Calculated properties

formula & space group & system & functional & remark & result \\
\hline
Pu-Ta-Rh compound PuTa2Rh9 & P-3m1 & - & PBEsol+SOC & doubtful: the cells may be in different spin or electronic states, so their differences needn't come from the stated change & energy relative to the composition-weighted average of PuRh3 and TaRh3 in their Pm-3m forms -15.70 meV atom⁻¹ \\
beta-rubidium silanide (100) surface & - & film 13.8 angstroms in thickness & r²SCAN & - & EA 1.9 eV \\
In-Al compound In2Al & C2/c & (001) facet, film 6.7 angstroms in thickness & HISS & doubtful: it includes the strain energy of another functional's geometry & surface energy 0.5 J/m^2 \\
VNi7 & Fm-3m & neutral V-on-Ni antisite (next to 12 Ni), 32-atom cell & GGA-PBEsol & - & density of states within about 0.4 eV of the Fermi energy 1.268 states/eV per atom; spin polarization near the Fermi level -9.70 %; total magnetic moment per cell 2.487 μB; max. atomic spin moment m_s 0.404 μB \\
Rh9La3B2Ge & P-3m1 & neutral B self-interstitial, supercell size: 30 atoms & r2SCAN+rVV10+SOC & - & density of states within about 0.4 eV of the Fermi energy 0.341 states/eV per atom \\
Pt-Ni-Al compound Pt4Ni3Al2 & C2/m & - & r²SCAN & - & density of states within about 0.4 eV of the Fermi energy 0.966 states/eV per atom \\
strontium palladium antimonide (SrPdSb) & I4_1md & substitutional La impurity at the Sr site, on 1 of 10 sublattice sites & GGA-PBEsol & - & density of states within about 0.4 eV of the Fermi energy 0.434 states/eV per atom \\
In4P2AsSb & Cm & substitutional S impurity at the As site (site 2 of 2), on 1 of 4 sublattice sites & HSE06 & - & energy of substitution 0.2 eV \\